DFT results

When the reaction Rh(EtCp)(CO)2* + H* → Rh(CO)2* + EtCpH* on Rh(111) precovered with 10.2 H per nm² (1.57 nm² cell, EtCpH: 1-ethylcyclopentadiene) is calculated with harmonic transition-state theory on optB88-vdW//rev-vdW-DF2 (remark: the same calculation in rev-vdW-DF2 missed its lab check on clean surfaces' barriers; the barrier may be too high, as the path starts above the reactants' lowest state; may be too fast, as any rise to the separated fragments isn't counted), the log10(kf/s⁻¹) at 200 °C, per site at unit coverages is -5.6, the log10(kf/s⁻¹) at 300 °C, per site at unit coverages is -2.3 and the log10(kf/s⁻¹) at 400 °C, per site at unit coverages is 0.1.

When the surface reaction MoCl4_ads → MoCl3_ads + Cl_ads on Mo(321) with 7.2 × 10¹⁴ cm⁻² of preadsorbed CO (1.11 nm² cell) is calculated with harmonic transition-state theory on r2SCAN+rVV10//rev-vdW-DF2 (remark: the same calculation in rev-vdW-DF2 missed its lab check on clean surfaces' barriers; the layer rearranges into a higher form than its reference, and a lower one may exist; only an estimate, as no saddle converged; may be too fast, as any rise to the separated fragments isn't counted; further bonds break past the saddle), the log10 of the rate constant of the forward reaction in s⁻¹ at 200 °C is 4.3, the log10 of the rate constant of the forward reaction in s⁻¹ at 300 °C is 5.8, the log10 of the rate constant of the forward reaction in s⁻¹ at 400 °C is 6.8 and the log10 of the reactive sticking probability at 300 °C, assuming no blocking by the layer is 0.0.

When the reaction SiHCl3* → SiCl3* + H* on Si-terminated tetragonal MoSi2(112) precovered with 14.5 F per nm² (1.24 nm² cell) is calculated with harmonic transition-state theory on r2SCAN+rVV10//rev-vdW-DF2 (remark: the same calculation in rev-vdW-DF2 missed its lab check on clean surfaces' barriers; the surface itself rearranges; the layer has a lower arrangement that the search missed; the layer rearranges into a higher form than its reference, and a lower one may exist; may include a further rebuilding of the surface; may be too fast, as any rise to the separated fragments isn't counted), the log10 of the rate constant of the forward reaction in s⁻¹ at 200 °C is -4.9, the log10 of the rate constant of the forward reaction in s⁻¹ at 300 °C is -1.9 and the log10 of the rate constant of the forward reaction in s⁻¹ at 400 °C is 0.2.

When the reaction Ir(MeCp)(chd)* → Ir(MeCp)* + chd* on Ir(111) precovered with 5.6 NH per nm² (1.61 nm² cell, chd: 1,3-cyclohexadiene) is calculated with harmonic transition-state theory on RPBE//rev-vdW-DF2 (remark: the layer has a lower arrangement that the search missed; the search may have missed a lower arrangement of the layer; a lower path, on which other bonds change too, may exist; DFT didn't follow the whole path; may be too fast, as any rise to the separated fragments isn't counted; the reactant is unbound in this method, so this means little), the log10 of the rate constant of the forward reaction in s⁻¹ at 200 °C is -10.9, the log10 of the rate constant of the forward reaction in s⁻¹ at 300 °C is -6.6 and the log10 of the rate constant of the forward reaction in s⁻¹ at 400 °C is -3.6.

We ran harmonic transition-state theory on RPBE//rev-vdW-DF2 on CH3CHCH* → CH2CHCH* + H* on the Al-terminated Ni2Al3(10-11) surface and found that its log10 of the rate constant of the forward reaction in s⁻¹ at 200 °C is 2.0, its log10 of the rate constant of the forward reaction in s⁻¹ at 300 °C is 3.9, its log10 of the rate constant of the forward reaction in s⁻¹ at 400 °C is 5.2 and its log10 of the backward rate constant in site⁻¹ s⁻¹ at 300 °C and unit coverages is -0.4.

When the reaction Ru(dmpd)2* → Ru(CH3C(CH)CHC(CH2)CH3)(dmpd)* + H* on Ru(10-15) precovered with 1.2 dmpd per nm² (1.69 nm² cell, dmpd: 2,4-dimethylpentadienyl) is calculated with harmonic transition-state theory on r2SCAN+rVV10//rev-vdW-DF2 (remark: the same calculation in rev-vdW-DF2 missed its lab check on clean surfaces' barriers; an adsorbed state may be short-lived; may be too fast, as any rise to the separated fragments isn't counted), the log10 of the rate constant of the forward reaction in s⁻¹ at 200 °C is 11.1, the log10 of the rate constant of the forward reaction in s⁻¹ at 300 °C is 11.5 and the log10 of the rate constant of the forward reaction in s⁻¹ at 400 °C is 11.7.

We ran harmonic transition-state theory on rev-vdW-DF2 on scission of surface-bound CH2OH into surface-bound CH2 and OH on the Co/Si termination of CoSi2(110) (remark: this method missed its lab check on barriers) and found that its log10 of the rate constant of the forward reaction in s⁻¹ at 200 °C is 9.2, its log10 of the rate constant of the forward reaction in s⁻¹ at 300 °C is 9.9, its log10 of the rate constant of the forward reaction in s⁻¹ at 400 °C is 10.4 and its log10 of the backward rate constant in site⁻¹ s⁻¹ at 300 °C and unit coverages is -3.7.

We ran harmonic transition-state theory on RPBE//rev-vdW-DF2 on the reaction Ti(N(CH3)2)3(Cp)* → Ti(N(CH3)2)3* + (Cp)* on Si-terminated C54-TiSi2(111) precovered with 4.4 I per nm² (1.82 nm² cell) (remark: the layer rearranges into a higher form than its reference, and a lower one may exist; only an estimate, as no saddle converged; may be too fast, as any rise to the separated fragments isn't counted; the reactant is unbound in this method, so this means little) and found that its log10 of the rate constant of the forward reaction in s⁻¹ at 200 °C is -19.0, its log10 of the rate constant of the forward reaction in s⁻¹ at 300 °C is -13.8 and its log10 of the rate constant of the forward reaction in s⁻¹ at 400 °C is -10.1.